DFT results

According to LAK on r²SCAN geometries, an In atom (bonded to 6 O at 2.09 to 2.40 Å) in amorphous In-Ga-Zn oxide (In:Ga:Zn = 2:2:1) (defect-free, quenched sample 4) (remark: such values missed their lab check, which had only other elements; a learned potential made the glass) has a ¹¹⁵In quadrupolar coupling constant C_Q of 346 MHz.
According to HSE06 on r²SCAN geometries, an In atom (bonded to 5 O; to 4 O without the defect; 3.46 Å from the defect) at interstitial H (charge +1; as a hydroxyl; nearest metals In at 2.7 Å, In at 2.8 Å, In at 3.1 Å, In at 3.2 Å and In at 3.2 Å) in amorphous In$_2$O$_3$ (remark: such values missed their lab check, which had only other elements; a learned potential made the glass; includes a lasting rearrangement of the glass; the sign means little, as η is near 1) has a ¹¹⁵In quadrupolar coupling constant C_Q of -275 MHz.
At the r2SCAN level, an In atom (bonded to 5 O; 3.42 Å from the defect) at interstitial H (charge -1; as H on metal; nearest metals Zn at 1.7 Å, Ga at 1.8 Å, Zn at 2.7 Å, Ga at 2.9 Å and Zn at 3.0 Å) in amorphous InGaZnO$_4$ (remark: such values missed their lab check, which had only other elements; a learned potential made the glass; usually not the lowest form at this charge) shows a ¹¹⁵In quadrupolar coupling constant C_Q of -160 MHz and a quadrupolar asymmetry parameter η$_Q$ of 0.47.
According to LAK on r²SCAN geometries, an In atom (bonded to 6 O; 3.99 Å from the defect) at an O vacancy (charge +2; the missing O was bonded to 3 In and 1 Ga; nearest metals In at 2.0 Å, In at 2.4 Å, In at 2.7 Å, Ga at 2.9 Å and In at 3.2 Å) in amorphous In-Ga-Zn oxide (In:Ga:Zn = 4:2:3) (remark: such values missed their lab check, which had only other elements; a learned potential made the glass) has a ¹¹⁵In quadrupolar coupling constant C_Q of -128 MHz.
At the LAK on r²SCAN geometries level, an In atom (bonded to 5 O and 1 H; to 5 O without the defect; 1.90 Å from the defect) at an O vacancy holding two H (charge 0; as two H on metals; the missing O was bonded to 1 In, 1 Ga and 2 Zn; nearest metals Zn at 1.9 Å, Ga at 1.9 Å, Zn at 2.2 Å, In at 2.8 Å and Ga at 3.4 Å) in a-InGaZnO (In:Ga:Zn = 3:1:2) (remark: such values missed their lab check, which had only other elements; a learned potential made the glass; the sign means little, as η is near 1) shows a ¹¹⁵In quadrupolar coupling constant C_Q of 176 MHz.
According to r²SCAN with semicore states, an In atom (bonded to 5 O at 2.03 to 2.27 Å) (the higher in coupling of 2 such) in a-InGaZnO (In:Ga:Zn = 1:4:1) (pristine, quenched model 2) (remark: such values missed their lab check, which had only other elements; a learned potential made the glass) has a ¹¹⁵In quadrupolar coupling constant C_Q of -286 MHz.
At the HSE06 on r²SCAN geometries level, an In atom (bonded to 6 O; to 5 O without the defect; 2.81 Å from the defect) at interstitial H (charge +1; as a hydroxyl; nearest metals In at 2.6 Å, In at 2.7 Å, In at 2.8 Å, In at 2.9 Å and In at 3.0 Å) in amorphous In-Ga mixed oxide with a molar In-to-Ga ratio of 3:1 (remark: such values missed their lab check, which had only other elements; a learned potential made the glass; includes a lasting rearrangement of the glass) shows a ¹¹⁵In quadrupolar coupling constant C_Q of -262 MHz.
At the r2SCAN level, an In atom (bonded to 5 O; to 6 O without the defect; 3.66 Å from the defect) at interstitial H (charge +1; as a hydroxyl; nearest metals Ga at 2.5 Å, In at 2.6 Å, In at 2.6 Å, In at 2.9 Å and In at 2.9 Å) in amorphous In-Ga oxide (In:Ga = 1:2) (remark: such values missed their lab check, which had only other elements; a learned potential made the glass; includes a lasting rearrangement of the glass) shows a ¹¹⁵In quadrupolar coupling constant C_Q of -383 MHz and a quadrupolar asymmetry parameter η$_Q$ of 0.51.
At the HSE06 on r²SCAN geometries level, an In atom (bonded to 5 O; 3.69 Å from the defect) at interstitial H (charge -1; as H on metal; nearest metals Zn at 1.6 Å, Zn at 2.0 Å, Zn at 2.5 Å, Zn at 2.7 Å and Zn at 3.1 Å) in a-InGaZnO (In:Ga:Zn = 1:1:4) (remark: such values missed their lab check, which had only other elements; a learned potential made the glass; usually not the lowest form at this charge) shows a ¹¹⁵In quadrupolar coupling constant C_Q of -221 MHz.
At the LAK on r²SCAN geometries level, an In atom (bonded to 5 O and 1 H; to 5 O without the defect; 2.00 Å from the defect) at an O vacancy holding one H (charge -1; as H on metal; the missing O was bonded to 2 In and 1 Zn; nearest metals Ga at 1.1 Å, Zn at 1.8 Å, Zn at 2.0 Å, In at 3.3 Å and Zn at 3.4 Å) in a-InGaZnO (In:Ga:Zn = 3:1:1) (remark: such values missed their lab check, which had only other elements; a learned potential made the glass; it may ionize in a larger cell; metals trap two of the electrons, and in HSE06 such forms are almost never as stable as charge +1; the sign means little, as η is near 1) shows a ¹¹⁵In quadrupolar coupling constant C_Q of -130 MHz.
According to HSE06 on r²SCAN geometries, an In atom (bonded to 5 O; 2.32 Å from the defect) at an O vacancy (charge +2; the missing O was bonded to 3 In; nearest metals In at 1.9 Å, In at 2.3 Å, In at 2.4 Å, In at 3.1 Å and Ga at 3.2 Å) in amorphous In-Ga mixed oxide with a molar In-to-Ga ratio of 1:1 (remark: such values missed their lab check, which had only other elements; a learned potential made the glass) has a ¹¹⁵In quadrupolar coupling constant C_Q of 185 MHz.
According to HSE06 on r²SCAN geometries, an In atom (with a share of the trapped electrons; neighbours O at 2.07, 2.22, 2.23 and 2.27 Å; nearest metal Zn at 2.80 Å; 3.29 Å from the defect) at interstitial H (charge -1; as a hydroxyl; nearest metals In at 2.6 Å, In at 2.7 Å, In at 2.7 Å, Zn at 2.9 Å and Zn at 3.1 Å) in amorphous In-Zn mixed oxide with a molar In-to-Zn ratio of 1:1 (remark: such values missed their lab check, which had only other elements; a learned potential made the glass; metals trap two of the electrons, and in HSE06 such forms are almost never as stable as charge +1; includes a lasting rearrangement of the glass) has a ¹¹⁵In quadrupolar coupling constant C_Q of -133 MHz and a quadrupolar asymmetry parameter η$_Q$ of 0.37.
At the r2SCAN level, an In atom (bonded to 6 O; 3.03 Å from the defect) at interstitial H (charge -1; as H on metal; nearest metals In at 1.8 Å, In at 2.1 Å, Ga at 2.9 Å, In at 3.0 Å and Ga at 3.4 Å) in a-InGaZnO (In:Ga:Zn = 2:3:1) (remark: such values missed their lab check, which had only other elements; a learned potential made the glass; usually not the lowest form at this charge) shows a ¹¹⁵In quadrupolar coupling constant C_Q of -149 MHz and a quadrupolar asymmetry parameter η$_Q$ of 0.61.
At the LAK on r²SCAN geometries level, an In atom (bonded to 4 O and 1 H; to 5 O without the defect; 1.94 Å from the defect) at an O vacancy holding two H (charge 0; as two H on metals; the missing O was bonded to 1 In and 3 Zn; nearest metals Zn at 2.0 Å, Zn at 2.1 Å, In at 2.4 Å, Zn at 2.6 Å and Zn at 2.6 Å) in amorphous In-Zn mixed oxide with a molar In-to-Zn ratio of 1:5 (remark: such values missed their lab check, which had only other elements; a learned potential made the glass) shows a ¹¹⁵In quadrupolar coupling constant C_Q of 173 MHz.
According to LAK on r²SCAN geometries, an In atom (bonded to 5 O at 2.08 to 2.21 Å) in amorphous In-Ga-Zn oxide (In:Ga:Zn = 1:3:2) (defect-free, quenched sample 7) (remark: such values missed their lab check, which had only other elements; a learned potential made the glass) has a ¹¹⁵In quadrupolar coupling constant C_Q of 253 MHz.
According to HSE06 on r²SCAN geometries, an In atom (bonded to 6 O; 3.91 Å from the defect) at interstitial H (charge -1; as H on metal; nearest metals In at 1.8 Å, Ga at 2.6 Å, Zn at 2.7 Å, Zn at 2.7 Å and In at 2.7 Å) in a-InGaZnO (In:Ga:Zn = 2:1:1) (remark: such values missed their lab check, which had only other elements; a learned potential made the glass; usually not the lowest form at this charge; includes a lasting rearrangement of the glass) has a ¹¹⁵In quadrupolar coupling constant C_Q of -180 MHz.
At the r²SCAN with semicore states level, an In atom (bonded to 5 O at 2.05 to 2.22 Å) in a-InGaZnO (In:Ga:Zn = 5:1:3) (pristine, quenched model 4) (remark: such values missed their lab check, which had only other elements; a learned potential made the glass) shows a ¹¹⁵In quadrupolar coupling constant C_Q of 200 MHz.
At the LAK on r²SCAN geometries level, an In atom (bonded to 6 O; to 7 O without the defect; 3.23 Å from the defect) at interstitial H (charge -1; as a hydroxyl; nearest metals In at 2.3 Å, Zn at 2.4 Å, In at 2.5 Å, Zn at 2.5 Å and In at 2.7 Å) in a-InGaZnO (In:Ga:Zn = 4:1:1) (remark: such values missed their lab check, which had only other elements; a learned potential made the glass; it may ionize in a larger cell; metals trap two of the electrons, and in HSE06 such forms are almost never as stable as charge +1) shows a ¹¹⁵In quadrupolar coupling constant C_Q of 157 MHz.
At the r2SCAN level, an In atom (bonded to 6 O at 2.06 to 2.61 Å) in amorphous In-Ga-Zn oxide (In:Ga:Zn = 1:2:1) (defect-free, quenched sample 1) (remark: such values missed their lab check, which had only other elements; a learned potential made the glass) shows a ¹¹⁵In quadrupolar coupling constant C_Q of 228 MHz and a quadrupolar asymmetry parameter η$_Q$ of 0.89.
According to HSE06 on r²SCAN geometries, an In atom (with a share of the trapped electrons; neighbours O at 2.14, 2.16, 2.21 and 2.36 Å; nearest metal In at 2.69 Å; 2.25 Å from the defect) at an O vacancy holding one H (charge -1; as H on metal; the missing O was bonded to 3 In; nearest metals In at 2.1 Å, In at 2.2 Å, In at 2.3 Å, In at 2.6 Å and In at 3.6 Å) in a-InGaZnO (In:Ga:Zn = 10:1:1) (remark: such values missed their lab check, which had only other elements; a learned potential made the glass; it may ionize in a larger cell; metals trap two of the electrons, and in HSE06 such forms are almost never as stable as charge +1; the sign means little, as η is near 1) has a ¹¹⁵In quadrupolar coupling constant C_Q of -271 MHz and a quadrupolar asymmetry parameter η$_Q$ of 0.91.
According to LAK on r²SCAN geometries, an In atom (bonded to 6 O; 2.98 Å from the defect) at interstitial H (charge +1; as a hydroxyl; nearest metals Ga at 2.4 Å, Ga at 2.5 Å, In at 2.5 Å, Ga at 2.8 Å and Ga at 2.9 Å) in amorphous In-Ga mixed oxide with a molar In-to-Ga ratio of 1:5 (remark: such values missed their lab check, which had only other elements; a learned potential made the glass) has a ¹¹⁵In quadrupolar coupling constant C_Q of 275 MHz.
According to r2SCAN, an In atom (bonded to 5 O; 3.04 Å from the defect) at interstitial H (charge -1; as H on metal; nearest metals Zn at 1.7 Å, Zn at 1.7 Å, In at 2.6 Å, Zn at 2.8 Å and Zn at 3.0 Å) in amorphous In-Zn oxide (In:Zn = 1:3) (remark: such values missed their lab check, which had only other elements; a learned potential made the glass; usually not the lowest form at this charge; includes a lasting rearrangement of the glass) has a ¹¹⁵In quadrupolar coupling constant C_Q of -313 MHz and a quadrupolar asymmetry parameter η$_Q$ of 0.58.